We ran WC on calcium ruthenium trioxide in #140 and found that its calculated band gap is 0.00 eV. In experiments on CaRuO3 (Pnma), the band gap is 0 eV (a metal, no gap).